{"compound": "amorphous SiO2 surface bearing 1.4 free OH groups per square nanometer", "system": "etch step (*O)2Si(OH)2 + H2O(g) + H2O(g) → (*O)Si(OH)3 + *OH + H2O(g) (H2O breaking the Si-O back bond, with a second H2O as the proton's relay; once the site has reacted with 1 H2O), initial d(Si-O) = 1.61, 1.62, 1.63, 1.63 Å at the reacting Si, 1.63 Å bond broken, cell area 1.45 nm²", "method": "HSE06-D3(BJ)//r²SCAN+rVV10 with a ωB97M-V cluster correction", "remark": "not checked against measurements; one patch of a glass that a learned potential made; one site of one small amorphous model; the surface is metastable, as it has a lower form", "total adsorption energy of the two co-adsorbed reactants (negative for exothermic adsorption) [eV]": -1.20, "E_rxn (non-interacting products minus non-interacting reactants) [eV]": -0.12, "relative energy of the adsorbed product state (separated reactants = 0) [eV]": -0.56}